Calculated properties

rhombohedral LaNaTe2 (0001) (R-3m) | HSE06, as a correction to r2SCAN+rVV10 (remark: about 1.2 eV more on a face of like energy) | HSE06 ionization potential 4.05 eV | depth of the HSE06 conduction band minimum below the vacuum level 2.04 eV
triclinic Zr5Y2O13 (P1), O vacancy | the study of a defect (r2SCAN, against HSE06's band edges) | oxygen vacancy formation energy (oxygen-poor limit, E_F at midgap) -2.14 eV